When MoSeTe (P63mc) (+0.5% biaxial strain in the (0001) plane) is calculated with PBE+D3(BJ), the strain normal to the (0001) plane is -0.219 %.
We ran DFT (PBEsol) on Zr<sub>2</sub>TiC (zirconium titanium carbide) (P6<sub>3</sub>/mmc, hexagonal) (-1.6% biaxial strain in the (0001) plane) and found that its strain normal to the (0001) plane is 1.143 %.
When hcp Os (+1.5% biaxial strain in the (0001) plane) is calculated with DFT (PBEsol), the strain normal to the (0001) plane is -0.841 %.
When Sc (R-3m, rhombohedral) (-1% biaxial strain in the (0001) plane) is calculated with DFT (PBEsol), the strain normal to the (0001) plane is 0.564 %.
When Ru3Pt (P-6m2) (-1.5% biaxial strain in the (0001) plane) is calculated with DFT (PBEsol), the strain normal to the (0001) plane is 1.125 %.
When AsClMg<sub>2</sub> (P3m1, trigonal) (+1.2% biaxial strain in the (0001) plane) is calculated with DFT (PBEsol), the strain normal to the (0001) plane is -0.626 %.
We ran DFT (PBE) on BaSrO<sub>2</sub> (barium strontium oxide) (R-3m, rhombohedral) (-3% biaxial strain in the (0001) plane) and found that its strain normal to the (0001) plane is 2.008 %.
We ran DFT (PBE) on Ga<sub>5</sub>AlAs<sub>6</sub> (gallium aluminum arsenide) (R3, rhombohedral) (+1.2% biaxial strain in the (0001) plane) and found that its strain normal to the (0001) plane is -0.450 %.
When C<sub>6</sub>GeSi<sub>5</sub> (P3m1, trigonal) (-3% biaxial strain in the (0001) plane) is calculated with DFT (PBE), the strain normal to the (0001) plane is 0.655 %.
We ran DFT (PBEsol) on ScBi<sub>2</sub>FeO<sub>6</sub> (scandium bismuth iron oxide) (R3, rhombohedral) (+2.25% biaxial strain in the (0001) plane) (remark: not the ground state) and found that its strain normal to the (0001) plane is -1.664 %.
We ran r2SCAN meta-GGA on C40 NbSi2 (P6422) (-2.4% biaxial strain in the (0001) plane) and found that its strain normal to the (0001) plane is 0.844 %.
We ran DFT (PBEsol) on HfZr (P-6m2) (+3% biaxial strain in the (0001) plane) and found that its strain normal to the (0001) plane is -2.207 %.
We ran PBE+D3(BJ) on MgI2 (R-3m) (-0.8% biaxial strain in the (0001) plane) and found that its strain normal to the (0001) plane is 0.438 %.
We ran r2SCAN meta-GGA on TiMo3CN3 (P3m1) (-1.6% biaxial strain in the (0001) plane) and found that its strain normal to the (0001) plane is 0.747 %.
We ran DFT (PBE) on W<sub>2</sub>MoO<sub>9</sub> (tungsten molybdenum oxide) (P-3m1, trigonal) (+2% biaxial strain in the (0001) plane) and found that its strain normal to the (0001) plane is -2.276 %.
When ZrTiInN (zirconium titanium indium nitride) (P-6m2, hexagonal) (-0.75% biaxial strain in the (0001) plane) is calculated with DFT (PBE), the strain normal to the (0001) plane is 0.575 %.
When AlC<sub>2</sub>Ta<sub>3</sub> MAX phase (-2% biaxial strain in the (0001) plane) is calculated with DFT (PBE), the strain normal to the (0001) plane is 1.285 %.
We ran DFT (PBE) on Mn<sub>3</sub>Ni<sub>3</sub>P<sub>2</sub>Sb (P-6, hexagonal) (-1.2% biaxial strain in the (0001) plane) and found that its strain normal to the (0001) plane is 1.503 %.
When CdHgTe<sub>2</sub> (cadmium mercury telluride) (P3m1, trigonal) (-1% biaxial strain in the (0001) plane) is calculated with DFT (PBEsol), the strain normal to the (0001) plane is 0.798 %.
When WMoSe<sub>4</sub> (tungsten molybdenum selenide) (P-6m2, hexagonal) (+4.5% biaxial strain in the (0001) plane) is calculated with PBE+D3(BJ), the strain normal to the (0001) plane is -1.675 %.
When HgZnSe<sub>2</sub> (mercury zinc selenide) (R3m, rhombohedral) (+1% biaxial strain in the (0001) plane) is calculated with DFT (PBEsol), the strain normal to the (0001) plane is -0.795 %.
We ran DFT (PBEsol) on Mg<sub>3</sub>P<sub>2</sub> (magnesium phosphide) (P-3m1, trigonal) (-1% biaxial strain in the (0001) plane) and found that its strain normal to the (0001) plane is 0.634 %.
We ran DFT (PBE) on C<sub>6</sub>Si<sub>5</sub>Sn (P3m1, trigonal) (-1.5% biaxial strain in the (0001) plane) and found that its strain normal to the (0001) plane is 0.348 %.
When 27R-SiC (R3m) (+1% biaxial strain in the (0001) plane) is calculated with DFT (PBEsol), the strain normal to the (0001) plane is -0.205 %.
We ran DFT (PBEsol) on ScIn<sub>2</sub>AlO<sub>6</sub> (scandium indium aluminum oxide) (R3, rhombohedral) (-2.4% biaxial strain in the (0001) plane) and found that its strain normal to the (0001) plane is 2.271 %.
We ran DFT (PBEsol) on SeTeZn<sub>2</sub> (R3m, rhombohedral) (-1.2% biaxial strain in the (0001) plane) (remark: doubtful) and found that its strain normal to the (0001) plane is 0.817 %.
When Y<sub>2</sub>Ni<sub>12</sub>As<sub>7</sub> (yttrium nickel arsenide) (P-6, hexagonal) (+1% biaxial strain in the (0001) plane) is calculated with DFT (PBE), the strain normal to the (0001) plane is -0.987 %.
We ran r2SCAN meta-GGA on NaCrSe<sub>2</sub> (sodium chromium selenide) (R-3m, rhombohedral) (+2% biaxial strain in the (0001) plane) and found that its strain normal to the (0001) plane is -1.492 %.
We ran DFT (PBEsol) on WP (P-6m2) (-1.5% biaxial strain in the (0001) plane) and found that its strain normal to the (0001) plane is 1.041 %.
We ran PBE+D3(BJ) on 2H-SnS2 (P-3m1) (-2.4% biaxial strain in the (0001) plane) and found that its strain normal to the (0001) plane is 1.979 %.
When HfVS4 (P-3m1) (-1% biaxial strain in the (0001) plane) is calculated with PBE+D3(BJ), the strain normal to the (0001) plane is 0.469 %.
When LiAuF6 (R-3) (-1.6% biaxial strain in the (0001) plane) is calculated with DFT (PBEsol), the strain normal to the (0001) plane is 1.142 %.